Simulation summary

Within mBEEF, HfTaSe4 (P-3m1) is found to have a density of states within about 0.4 eV of the Fermi energy of 0.332 states/eV per atom. Ta4Pt5Zn (P4/mmm) was studied in r2SCAN meta-GGA, where its density of states within about 0.4 eV of the Fermi energy equals 0.467 states/eV per atom. Within DFT (PBEsol), a neutral O interstitial in Ti2TaW2N5 (P3m1) (40-atom cell) is found to have a density of states within about 0.4 eV of the Fermi energy of 0.397 states/eV per atom. LaYIrZn (F-43m) was studied in HSE12s, where its density of states within about 0.4 eV of the Fermi energy equals 0.458 states/eV per atom. L21 MnCo2Si was studied in r2SCAN meta-GGA, where its density of states within about 0.4 eV of the Fermi energy equals 0.308 states/eV per atom, its spin polarization near the Fermi level equals 84.89 % and its largest atomic spin magnetic moment equals 3.150 μ_B. Measurements on MnCo2Si (Fm-3m) find an ordered moment of 3.57 μB (Heusler, for Mn). Ni3InSn2 (P6/mmm) was studied in HSE06 hybrid DFT, where its density of states within about 0.4 eV of the Fermi energy equals 0.278 states/eV per atom. BaCaZn2Sn2 (P-3m1) was studied in r2SCAN meta-GGA, where its density of states within about 0.4 eV of the Fermi energy equals 0.196 states/eV per atom. In at the Al position (In_Al) in PuCoAl (P-62m) (x_In = 16.7%) was studied in r2SCAN meta-GGA (remark: doubtful), where its density of states within about 0.4 eV of the Fermi energy equals 1.194 states/eV per atom, its spin polarization near the Fermi level equals 50.23 %, its total spin moment per cell equals 26.56 μ_B and its largest atomic spin magnetic moment equals 5.084 μ_B.